Calculated properties

Task: estimate the r²SCAN+rVV10 result for RbAsH2 in Pmmn.
Answer: density 2.86 g/cm³, energy above competing phases 6 meV/atom and cohesive energy 2.44 eV/atom

Task: estimate the r²SCAN+rVV10 result for α-Zr2N2S.
Answer: density 5.56 g/cm³, energy above competing phases 11 meV/atom and cohesive energy 6.95 eV/atom

Q: What does r²SCAN+rVV10 give for BeZn4S5 in I-4m2?
A: The density is 3.91 g/cm³, the energy above competing phases is 21 meV/atom and the cohesive energy is 3.61 eV/atom.

Task: estimate the r2SCAN result for Rh3Ni5 in Cmmm.
Answer: density 10.41 g/cm³, energy above competing phases 26 meV/atom, cohesive energy 4.92 eV/atom and states at Fermi level 1.00 per eV per atom

Experimentally, AlAs (F-43m) has a density of 3.76 g/cm³ (zincblende, calculated from lattice parameter) and a cohesive energy of 172.35 kcal/mol (sphalerite, heat of atomization from formation and evaporation heats).
Q: What does r²SCAN+rVV10 give for zinc-blende AlAs in F-43m?
A: The density is 3.72 g/cm³ and the cohesive energy is 4.01 eV/atom.

Task: estimate the r²SCAN+rVV10 result for Y4As2O in I4/mmm.
Answer: density 5.71 g/cm³, energy above competing phases 246 meV/atom, cohesive energy 5.50 eV/atom and states at Fermi level 0.47 per eV per atom

Q: What does r2SCAN give for LaZr4S8 in R-3m?
A: The density is 4.00 g/cm³, the energy above competing phases is 21 meV/atom, the cohesive energy is 5.83 eV/atom and the states at Fermi level is 0.30 per eV per atom.

Task: estimate the r2SCAN result for CdCN2 in I-42d.
Answer: density 3.79 g/cm³, energy above competing phases 59 meV/atom and cohesive energy 4.53 eV/atom

Task: estimate the r2SCAN result for InScN2 in Pmc2_1.
Answer: density 5.22 g/cm³, energy above competing phases 149 meV/atom and cohesive energy 4.99 eV/atom

Task: estimate the r²SCAN+rVV10 result for In5Bi2Te in I4/mcm.
Answer: density 8.15 g/cm³, energy above competing phases 79 meV/atom, cohesive energy 2.65 eV/atom and states at Fermi level 0.48 per eV per atom

Q: What does r2SCAN give for TlAc2Ge2 in P4/mbm?
A: The density is 8.90 g/cm³, the energy above competing phases is -47 meV/atom, the cohesive energy is 4.13 eV/atom and the states at Fermi level is 0.44 per eV per atom.

Measurements on RuO2 (P42/mnm) find a density of 6970 kg/m³ (tetragonal, 298 K) and a cohesive energy of 5.02 eV per atom (heats of formation).
Task: estimate the r2SCAN result for RuO2 in P4_2/mnm.
Answer: density 7.03 g/cm³, energy above competing phases -208 meV/atom, cohesive energy 5.19 eV/atom and states at Fermi level 0.38 per eV per atom

Q: What does r²SCAN+rVV10 give for InPt2Ba2 in C2/c?
A: The density is 9.54 g/cm³, the energy above competing phases is -9 meV/atom, the cohesive energy is 4.68 eV/atom and the states at Fermi level is 0.30 per eV per atom.

Experimentally, Ca3N2 (Ia-3) has a density of 2.63 g/cm³ (288 to 298 K).
Q: What does r2SCAN give for β-Ca3N2?
A: The density is 2.72 g/cm³, the energy above competing phases is 17 meV/atom and the cohesive energy is 4.10 eV/atom.

Task: estimate the r2SCAN result for Zr32C31 in Pm-3m.
Answer: density 6.53 g/cm³, energy above competing phases 0 meV/atom, cohesive energy 7.64 eV/atom and states at Fermi level 0.14 per eV per atom

Task: estimate the HSEsol result for Al4In4Cu8OTe15 in P1.
Answer: density 5.71 g/cm³ and energy above competing phases 100 meV/atom

In experiments on ThC (Fm-3m), the cohesive energy is 1435 kJ/mol, or 7.436 eV per atom (heats of formation). In experiments on ThC (cubic, Fm-3m), the density is 10.67 g/cm³ (theoretical).
Q: What does r2SCAN give for NaCl-type ThC (no spin)?
A: The density is 10.51 g/cm³, the cohesive energy is 7.19 eV/atom and the states at Fermi level is 0.395 per eV per atom.

Experiment gives FeLiO2 (cubic, Fm-3m) a density of 4.368 g/cm³ (single crystal).
Task: estimate the r²SCAN+U result for layered FeLiO2.
Answer: density 4.30 g/cm³ and energy above competing phases 27 meV/atom

In the lab, OsNb3 (Pm-3n) shows a density of 11.59 g/cm³.
Q: What does PBEsol give for Cr3Si-type OsNb3?
A: The density is 11.67 g/cm³, the energy above competing phases is -45 meV/atom and the states at Fermi level is 0.70 per eV per atom.

Task: estimate the r²SCAN+rVV10 result for SnAuHgCuTe3S in Cm.
Answer: density 7.20 g/cm³, energy above competing phases 93 meV/atom and cohesive energy 2.95 eV/atom

Task: estimate the r2SCAN result for W4B3 in C2/m.
Answer: density 15.85 g/cm³, energy above competing phases 107 meV/atom, cohesive energy 7.43 eV/atom and states at Fermi level 0.45 per eV per atom

Q: What does r2SCAN give for FeLuC2 in Amm2?
A: The density is 9.16 g/cm³, the energy above competing phases is 48 meV/atom, the cohesive energy is 6.32 eV/atom and the states at Fermi level is 0.41 per eV per atom.

Task: estimate the r²SCAN+rVV10 result for Cd3MgSe4 in P-43m.
Answer: density 5.06 g/cm³, energy above competing phases 8 meV/atom and cohesive energy 2.98 eV/atom

Q: What does r2SCAN give for ThNd2Si4 in Immm?
A: The density is 6.69 g/cm³, the energy above competing phases is -7 meV/atom and the states at Fermi level is 0.41 per eV per atom.

Q: What does r2SCAN give for Ac3N2 in R-3m?
A: The density is 8.96 g/cm³, the energy above competing phases is 32 meV/atom, the cohesive energy is 5.03 eV/atom and the states at Fermi level is 0.64 per eV per atom.

Task: estimate the r2SCAN result for BiFe53 in R32.
Answer: density 7.82 g/cm³, energy above competing phases 161 meV/atom, cohesive energy 4.46 eV/atom and states at Fermi level 0.55 per eV per atom

Task: estimate the r2SCAN result for In3PtBa2 in Cm.
Answer: density 7.34 g/cm³, energy above competing phases 48 meV/atom, cohesive energy 3.52 eV/atom and states at Fermi level 0.31 per eV per atom

Task: estimate the r²SCAN+rVV10 result for In2Ba5O2 in C2/m.
Answer: density 5.13 g/cm³, energy above competing phases 61 meV/atom, cohesive energy 3.96 eV/atom and states at Fermi level 0.42 per eV per atom

Q: What does r2SCAN give for Pd5Se4 in I4/m?
A: The density is 8.39 g/cm³, the energy above competing phases is 100 meV/atom, the cohesive energy is 3.66 eV/atom and the states at Fermi level is 0.54 per eV per atom.

Q: What does r2SCAN give for Rb2PtBr6O18 in R-3?
A: The density is 4.34 g/cm³, the energy above competing phases is 249 meV/atom and the cohesive energy is 2.62 eV/atom.

Task: estimate the PBEsol result for SnFe64Si63 in Pm-3m.
Answer: density 6.90 g/cm³, energy above competing phases 24 meV/atom and states at Fermi level 0.25 per eV per atom

Task: estimate the r2SCAN result for InAu3Pd4 in I4/mmm.
Answer: density 14.31 g/cm³, energy above competing phases -13 meV/atom, cohesive energy 3.95 eV/atom and states at Fermi level 0.17 per eV per atom